{"formula": "double perovskite Sr2NiUO6", "xc": "r2SCAN+U", "calculated density [g/cm³]": 6.92, "decomposition energy (negative if stable) [meV atom⁻¹]": 21}
{"formula": "monoclinic TaNb2MoS8", "sg": "Cm", "xc": "r2SCAN+rVV10", "calculated density [g/cm³]": 5.19, "decomposition energy (negative if stable) [meV atom⁻¹]": 11, "atomization energy per atom [eV per atom]": 5.53, "density of states at the Fermi level [per eV per atom]": 0.14}
{"formula": "hexagonal HfNiAl", "sg": "P-62c", "xc": "DFT-r2SCAN", "calculated density [g/cm³]": 9.48, "decomposition energy (negative if stable) [meV atom⁻¹]": -76, "atomization energy per atom [eV per atom]": 5.54, "density of states at the Fermi level [per eV per atom]": 0.38}
{"formula": "hexagonal LuIrSn", "sg": "P-62m", "xc": "DFT-PBE", "calculated density [g/cm³]": 13.03, "decomposition energy (negative if stable) [meV atom⁻¹]": -107, "atomization energy per atom [eV per atom]": 5.69, "density of states at the Fermi level [per eV per atom]": 0.62}
{"formula": "MnVO4", "sg": "P21/c", "xc": "DFT-r2SCAN", "calculated density [g/cm³]": 4.93, "decomposition energy (negative if stable) [meV atom⁻¹]": 19, "atomization energy per atom [eV per atom]": 5.54, "density of states at the Fermi level [per eV per atom]": 0.14}
{"formula": "tetragonal BaMnSbF", "sg": "P4/nmm", "xc": "r2SCAN+rVV10", "calculated density [g/cm³]": 5.72, "decomposition energy (negative if stable) [meV atom⁻¹]": -54, "atomization energy per atom [eV per atom]": 4.44}
{"formula": "hexagonal RbFeF4", "sg": "P-62m", "xc": "r2SCAN+U", "calculated density [g/cm³]": 3.69, "decomposition energy (negative if stable) [meV atom⁻¹]": 15}
{"formula": "TiTaGaC", "sg": "P63mc", "xc": "DFT-r2SCAN", "calculated density [g/cm³]": 9.29, "atomization energy per atom [eV per atom]": 6.45, "density of states at the Fermi level [per eV per atom]": 0.398}
{"formula": "hexagonal CaPt2", "sg": "P6_3/mmc", "xc": "DFT-r2SCAN", "calculated density [g/cm³]": 12.71, "decomposition energy (negative if stable) [meV atom⁻¹]": 62, "atomization energy per atom [eV per atom]": 5.44, "density of states at the Fermi level [per eV per atom]": 0.46}
{"formula": "orthorhombic HfBe", "sg": "Cmcm", "xc": "DFT-PBE", "calculated density [g/cm³]": 9.97, "decomposition energy (negative if stable) [meV atom⁻¹]": 58, "atomization energy per atom [eV per atom]": 5.15, "density of states at the Fermi level [per eV per atom]": 1.24}
{"formula": "TlNbSe3", "sg": "Cmc21", "xc": "DFT-r2SCAN", "calculated density [g/cm³]": 6.39, "decomposition energy (negative if stable) [meV atom⁻¹]": 54, "atomization energy per atom [eV per atom]": 3.95, "density of states at the Fermi level [per eV per atom]": 0.08}
{"formula": "NbRuIrSi", "sg": "Cmc21", "xc": "DFT-r2SCAN", "calculated density [g/cm³]": 11.79, "atomization energy per atom [eV per atom]": 6.80, "density of states at the Fermi level [per eV per atom]": 0.40}